DFT results

reactant complex of the gas-phase protolysis MoO2(acac)2 + N2H4 → MoO2(NH2NH)(acac) + Hacac, singlet; Hacac: acetylacetone (enol), acac: acetylacetonate by ωB97X-D3(BJ) → H–O distance (bond formed in the reaction) 2.33 Å, hydrogen-oxygen bond order from Mayer analysis for the bond that the reaction forms 0.00
zinc blende Ge₀.₅Si₀.₅, point defect Auᵢ by DD-RSH-CAM (remark: a lower state may be missing; a less sure level; unreliable, as a larger cell changes the relaxation energy greatly; this method missed its lab check on levels) → Franck–Condon shift for hole capture at charge 0 0.11 eV
beta-Si3N4 (P63/m), Si on N's site next to Ti on Si's site, in its lowest form at each charge by DD-r2SCAN (remark: the spin is unsure; not checked against measurements) → relaxation volume in charge state +2 with the Fermi level at the valence band maximum 3.2 Å^3, V_rel (q = +2, EF = CBM) 7.7 Å^3
parallel-oriented bilayer of CaI₂ undergoing interlayer sliding from AbC AbC to AbC BcA order, stacking sequence read from the bottom up, capital letters denote anions by r2SCAN+rVV10 → in-plane lattice constant held at the single-layer value 4.478 Å